{"compound": "Nb (niobium)", "space_group": "Im3̄m, #229", "system": "vacancy-trapped carbon, vacancy creation plus C insertion beside 6 Nb, CH₄ dissociating to supply C and give off H₂", "method": "PBEsol on rescaled r2SCAN geometries", "remark": "not checked against measurements", "solution energy (without zero-point energy) [eV]": 2.96, "solution energy (with zero-point energy from r2SCAN) [eV]": 2.42}
{"compound": "Na atom inserted into amorphous In₂O₃", "system": "charge state q = +1, electron chemical potential at midgap, average over the cells' most stable sites", "method": "HSE06 on r2SCAN geometries", "remark": "not checked against measurements; a learned potential made the glass", "solution energy (against a free Na atom) [eV]": -3.53}
{"compound": "Al₃Sc (scandium trialuminide)", "space_group": "Pm3̄m, #221", "system": "Mo-on-Al substitution (MoAl), element-rich limits at μ_i = μ_i(pure element) or where a vacancy formation energy reaches zero, other compounds neglected", "method": "PBEsol on r2SCAN geometries", "remark": "not checked against measurements", "solution energy (Al-rich, Mo from bulk Mo) [eV]": 0.92, "solution energy (Sc-rich, Mo from bulk Mo) [eV]": 0.29}
{"compound": "single Cu interstitial in low-density amorphous SiO₂", "system": "charge state q = +1, electron chemical potential at midgap, average over the cells' most stable sites", "method": "HSE06 on r2SCAN geometries", "remark": "not checked against measurements; the glass is a bond-switching model", "solution energy (against a free Cu atom) [eV]": -1.62}
{"compound": "a-SiN:H ([H] = 20 at.%, cell composition Si₄₄N₆₂H₂₆)", "system": "one HF molecule, site of lowest insertion energy in one supercell, nearest atom of the unperturbed glass 2.1 Å from its center, tightest contact H–N 1.70 Å", "method": "r2SCAN+rVV10", "remark": "not checked against measurements; the glass is a bond-switching model; for the intact gas, which may also react with the glass", "solution energy (from the free gas, negative if bound) [eV]": -0.70, "zero-point correction to the solution energy [eV]": 0.07}
{"compound": "interstitial Cu atom in fluorinated silicate glass (SiOF) containing 7% F", "system": "charge state q = +1, electron chemical potential at midgap, average over the cells' most stable sites", "method": "PBEsol on r2SCAN geometries", "remark": "not checked against measurements; the glass is a bond-switching model", "solution energy (against bulk Cu) [eV]": 2.27, "solution energy (against a free Cu atom) [eV]": -1.81}
{"compound": "WSi₂ (tungsten disilicide)", "space_group": "I4/mmm, #139", "system": "Cu-on-Si substitution (CuSi)", "method": "PBEsol on r2SCAN geometries", "remark": "not checked against measurements; may not be converged with the cell's size", "solution energy (against bulk Cu and bulk Si) [eV]": 1.24}
{"compound": "Ag atom inserted into amorphous Ta₂N", "system": "starting positions at the largest voids, after relaxation, mean over sites", "method": "PBEsol on r2SCAN geometries", "remark": "not checked against measurements; a learned potential made the glass", "solution energy (against bulk Ag) [eV]": 0.91}
{"compound": "Al atom inserted into amorphous Ta₃N₅", "system": "charge state q = +3, electron chemical potential at midgap, average over the cells' most stable sites", "method": "DFT-r2SCAN", "remark": "not checked against measurements; a learned potential made the glass", "solution energy (against bulk Al) [eV]": -3.90, "solution energy (against a free Al atom) [eV]": -7.48}
{"compound": "porous organosilicate glass (SiCOH) with two methyl groups to three Si (modelled as Si27C18O45H54)", "system": "one HF molecule, at one cell's lowest site, centred 2.54 Å from the nearest atom of the undisturbed glass, closest contact H to O 1.69 Å", "method": "r2SCAN on r2SCAN+rVV10 geometries", "remark": "not checked against measurements; the glass is a bond-switching model", "solution energy (from the free gas, negative if bound) [eV]": -0.42}
{"compound": "RhAl (rhodium aluminide)", "space_group": "Pm3̄m, #221", "system": "O bound to the Rh vacancy, O coordinated by 4 Al and 1 Rh, vacancy formation energy included, O referenced to O₂ gas and removed Rh to elemental Rh", "method": "PBEsol on rescaled r2SCAN geometries", "remark": "not checked against measurements", "solution energy (without zero-point energy) [eV]": -0.23, "solution energy (with zero-point energy from r2SCAN) [eV]": -0.22}
{"compound": "an extra P atom in amorphous Ti42C17N41", "system": "relaxed from the largest voids, mean over sites", "method": "RPBE on r2SCAN geometries", "remark": "not checked against measurements; a learned potential made the glass", "solution energy (against bulk P) [eV]": 0.73}
{"compound": "organosilicate glass (SiCOH) with one methyl group to three Si (modelled as Si30C10O55H30)", "system": "one CH4 molecule, at one cell's lowest site, centred 2.38 Å from the nearest atom of the undisturbed glass, closest contact H to H 2.27 Å", "method": "rev-vdW-DF2 on r2SCAN+rVV10 geometries", "remark": "not checked against measurements; the glass is a bond-switching model", "solution energy (from the free gas, negative if bound) [eV]": -0.25}
{"compound": "fluorinated silicate glass (SiOF) containing 7 at.% F (Si₃₆F₈O₆₈ cell)", "system": "one Ne atom, site of lowest insertion energy in one supercell, nearest atom of the unperturbed glass 2.92 Å from its center, tightest contact Ne–O 2.94 Å", "method": "r2SCAN+rVV10", "remark": "not checked against measurements; the glass is a bond-switching model", "solution energy (from the free gas, negative if bound) [eV]": -0.15, "zero-point correction to the solution energy [eV]": 0.01}
{"compound": "Y atom inserted into amorphous Si₃N₄", "system": "charge state q = +3, electron chemical potential at midgap, average over the cells' most stable sites", "method": "DD-PBE0 on r2SCAN geometries", "remark": "not checked against measurements; a learned potential made the glass; the guest binds to a flaw of the glass in some cells; the glass settled further in some cells", "solution energy (against a free Y atom) [eV]": -4.47}
{"compound": "CoSi₂ (cobalt disilicide)", "space_group": "Fm3̄m, #225", "system": "interstitial Mg (Mgᵢ)", "method": "RPBE on r2SCAN geometries", "remark": "not checked against measurements", "solution energy (against bulk Mg) [eV]": 1.41}
{"compound": "Na atom inserted into amorphous Ga₂O₃", "system": "charge state q = +1, electron chemical potential at midgap, average over the cells' most stable sites", "method": "PBEsol on r2SCAN geometries", "remark": "not checked against measurements; a learned potential made the glass", "solution energy (against bulk Na) [eV]": -2.98, "solution energy (against a free Na atom) [eV]": -4.13}
{"compound": "Re atom inserted into amorphous Ta₄N₅", "system": "starting positions at the largest voids, after relaxation, mean over sites", "method": "PBEsol on r2SCAN geometries", "remark": "not checked against measurements; a learned potential made the glass; the glass settled further at some sites", "solution energy (against bulk Re) [eV]": 1.46}
{"compound": "AlTa₂C", "space_group": "P6₃/mmc, #194", "system": "H bound to the C vacancy, hydrogen absorbed from gaseous H₂ at a site bordered by 6 Ta, counting the cost of creating the vacancy by moving one C to its elemental phase", "method": "DFT-r2SCAN", "remark": "not checked against measurements", "solution energy (without zero-point energy) [eV]": 1.64, "solution energy (with zero-point energy) [eV]": 1.64}
{"compound": "Ti₂CN", "space_group": "I4₁/amd, #141", "system": "interstitial Cu (Cuᵢ), alloy with ordered site occupancies", "method": "DFT-r2SCAN", "remark": "not checked against measurements", "solution energy (against bulk Cu) [eV]": 6.63}
{"compound": "NiAl (nickel monoaluminide)", "space_group": "Pm3̄m, #221", "system": "C bound to the Ni vacancy, C with 1 Ni and 4 Al neighbors, incl. vacancy formation, μ_C from diamond, μ_Ni from pure Ni", "method": "RPBE on rescaled r2SCAN geometries", "remark": "not checked against measurements", "solution energy (without zero-point energy) [eV]": 3.53}
{"compound": "Sb atom inserted into amorphous TaN", "system": "starting positions at the largest voids, after relaxation, mean over sites", "method": "DFT-r2SCAN", "remark": "not checked against measurements; a learned potential made the glass", "solution energy (against bulk Sb) [eV]": 1.87}
{"compound": "Al (aluminum)", "space_group": "Fm3̄m, #225", "system": "vacancy-trapped fluorine, vacancy creation plus F insertion from a F₂ gas reservoir, F–Al coordination number 3", "method": "PBEsol on rescaled r2SCAN geometries", "remark": "not checked against measurements", "solution energy (without zero-point energy) [eV]": -2.34, "solution energy (with zero-point energy from r2SCAN) [eV]": -2.32}
{"compound": "hydrogenated amorphous silicon carbonitride (SiCN:H) with 39% H (modelled as Si36N22C28H54)", "system": "one Ne atom, at one cell's lowest site, centred 2.67 Å from the nearest atom of the undisturbed glass, closest contact Ne to H 2.67 Å", "method": "r2SCAN on r2SCAN+rVV10 geometries", "remark": "not checked against measurements; the glass is a bond-switching model", "solution energy (from the free gas, negative if bound) [eV]": -0.05}